First-principles data

The (010) surface plane of titanium molybdenum nitride Ti₃MoN₂ (space group #44) (4.2 Å film) was studied in PET-OMat-S (machine-learned potential), where its surface energy equals 1.77 J/m2. Within PBEsol, the (010) surface of PtPd3Ni2Si3 (space group Amm2) (21.1 Å film) is found to have a surface energy of 2.14 J/m2. Within MACE-MPA-0 (machine-learned potential), the (010) surface plane of Pd-Ga compound Pd₇Ga₃ (space group #12) (8.2 Å film) is found to have a surface energy of 1.39 J/m2. a C49 TiSi₂(001) slab (space group #63) (5.3 Å film) was studied in PW91 (remark: doubtful: it includes the strain energy of another functional's geometry), where its surface energy equals 1.64 J/m2. The (101) surface plane of Rh-Pb compound RhPb₂ (space group #140) (8.8 Å film) was studied in PET-OMat-S (machine-learned potential), where its surface energy equals 0.53 J/m2. Within CHGNet 0.3.0 (machine-learned potential), a GaAlPSb(11-20) slab (space group #156) (4.1 Å film) is found to have a surface energy of 0.35 J/m2. Within PW91, the (001) surface plane of titanium nitride TiN (8.5 Å film) (remark: doubtful: it includes the strain energy of another functional's geometry) is found to have a surface energy of 1.32 J/m2. Within rigid-ion Morse (force field), the (0001) surface of ilmenite-type MgGeO3 (space group R-3) (13.8 Å film) is found to have a surface energy of 1.22 J/m2. Within LDA, a γ-TiCu(001) slab (space group #129) (11.7 Å film) (remark: doubtful: it includes the strain energy of another functional's geometry) is found to have a surface energy of 2.85 J/m2. Within PBEsol, the (110) surface plane of Ta-W-Ru compound Ta₂WRu (space group #123) (6.7 Å film) is found to have a surface energy of 3.13 J/m2. Within PET-OMat-S (machine-learned potential), the (100) surface plane of zirconium titanium nitride ZrTiN (space group #31) (6.3 Å film) is found to have a surface energy of 2.08 J/m2. a TiNbCN(11-20) slab (space group #156) (4.4 Å film) was studied in vdW-DF-cx (remark: doubtful: it includes the strain energy of another functional's geometry), where its surface energy equals 3.05 J/m2. The (11-20) surface of Al5PAs4 (space group R3m) (6.0 Å film) was studied in MS2 (remark: doubtful: it includes the strain energy of another functional's geometry), where its surface energy equals 0.96 J/m2. The (010) surface of C2GeSi5 (space group Cm) (14.2 Å film) was studied in LDA (remark: doubtful: it includes the strain energy of another functional's geometry), where its surface energy equals 1.07 J/m2. The (100) surface plane of titanium niobium oxide TiNbO₄ (space group #65) (16.6 Å film) was studied in PBE (remark: doubtful: it includes the strain energy of another functional's geometry), where its surface energy equals 0.64 J/m2. Within PBEsol, an ilmenite-type MnNiO₃(0001) slab (space group #148) (13.7 Å film) (remark: not the ground state; doubtful: it includes the strain energy of another functional's geometry) is found to have a surface energy of 1.03 J/m2. The (010) surface of TiAs2 (space group Pnnm) (3.3 Å film) was studied in r2SCAN (remark: doubtful: it includes the strain energy of another functional's geometry), where its surface energy equals 0.80 J/m2. As measured, SiO2 (quartz, P3121) has a mean surface energy of 0.78 J/m² (powder). Within PBEsol, the (0001) surface of alpha-quartz SiO2 (space group P3121) (12.7 Å film) is found to have a surface energy of 2.38 J/m2. The (11-20) surface of AlBAs2 (space group R3m) (5.5 Å film) was studied in PBEsol, where its surface energy equals 0.62 J/m2. The (010) surface of monoclinic Ga2S3 (space group Cc) (9.6 Å film) was studied in CHGNet 0.3.0 (machine-learned potential), where its surface energy equals 0.21 J/m2. The (100) surface plane of indium gallium telluride In₃GaTe₄ (space group #121) (4.1 Å film) was studied in PET-OMat-S (machine-learned potential), where its surface energy equals 0.15 J/m2. The (10-10) surface plane of Re-Ru compound ReRu (space group #164) (9.5 Å film) was studied in LDA (remark: doubtful: it includes the strain energy of another functional's geometry), where its surface energy equals 3.44 J/m2. The (11-20) surface plane of Fe-Pd compound FePd (space group #166) (9.5 Å film) was studied in EAM (force field), where its surface energy equals 1.81 J/m2. The (111) surface plane of V-Pt compound VPt₃ (space group #221) (13.6 Å film) was studied in PET-OMat-S (machine-learned potential), where its surface energy equals 1.56 J/m2. The (110) surface plane of Co-Cu compound CoCu₂ (space group #225) (9.8 Å film) was studied in MACE-MPA-0 (machine-learned potential), where its surface energy equals 0.98 J/m2. Within PBEsol, a GeSiO₄(100) slab (space group #113) (8.6 Å film) is found to have a surface energy of 1.16 J/m2. Within vdW-DF2, the (100) surface plane of cobalt phosphide CoP (space group #62) (5.0 Å film) is found to have a surface energy of 1.63 J/m2. Within PBEsol, the (010) surface plane of W-Pt-Ni compound WPtNi (space group #44) (5.6 Å film) is found to have a surface energy of 3.38 J/m2. Within PBE, the (100) surface of NiB (space group Cmcm) (8.7 Å film) (remark: doubtful: it includes the strain energy of another functional's geometry) is found to have a surface energy of 2.25 J/m2. Within EAM (force field), the (100) surface of Fe5Ni2 (space group C2/m) (8.2 Å film) is found to have a surface energy of 1.70 J/m2. The (11-20) surface plane of manganese boride MnB₂ (space group #191) (7.5 Å film) was studied in PBE (remark: not the ground state), where its surface energy equals 2.25 J/m2. Within MACE-MPA-0 (machine-learned potential), a fergusonite YNbO₄(010) slab (space group #15) (5.5 Å film) is found to have a surface energy of 0.98 J/m2.